Computed values

rhombohedral In3O7V [#160] was studied in HSE06, where its computed band gap Eg equals 4.27 eV.
Within LDA, tetragonal AuCoTi6 [#139] is found to have a density of states N(E) averaged over approximately EF ± 0.2 eV of 1.177 states/eV per atom.
tetragonal GeSn4Te5 [#139] (+3% uniaxial strain along [001]) was studied in HSE06, where its computed lowest direct band-gap energy E_dir equals 0.335 eV.
rhombohedral Cr3Cu2SbSe8 [#166] (spins parallel) was studied in HSE06, where its magnetic moment equals 0.62 μB per atom.
tetragonal CaCrGe2Ir [#119] was studied in SevenNet-l3i5 (machine-learned potential), where its bulk elastic modulus equals 89 GPa.
trigonal O6PbTeZn [#149] was studied in PET-OMat-S (machine-learned potential), where its bulk elastic modulus equals 112 GPa.
cubic In2NSc6 [#225] was studied in vdW-DF-cx, where its density of states N(E) averaged over approximately EF ± 0.2 eV equals 0.909 states/eV per atom.
orthorhombic CoFeMnPt [#44] (-3.6% uniaxial strain along [100], other dimensions held) was studied in HSE12s (remark: doubtful: it relaxed to a cell whose proportions differ from the given one's by over 8%), where its computed band gap Eg equals 0.00 eV.
LaRuC2 [Amm2] was studied in MS1, where its computed band gap Eg equals 0.00 eV.
Within r²SCAN+rVV10, orthorhombic CdMgSe2 [#59] (on the lattice of PbMgSe2) is found to have a nearest-neighbor distance averaged over all atoms of 2.592 Å and a ⟨d⟩ from the Cd site to its 5 NNs of 3.034 Å.
Within r²SCAN, monoclinic gallium niobate (GaNbO4) [#12] is found to have a me* of 1.77 m_0.
orthorhombic AgCo3Ni2Ta2 [#65] was studied in MACE-MPA-0 (machine-learned potential), where its wavenumber of the lowest-lying optical phonon at the Brillouin zone centre (negative if imaginary) equals 102.7 cm^-1.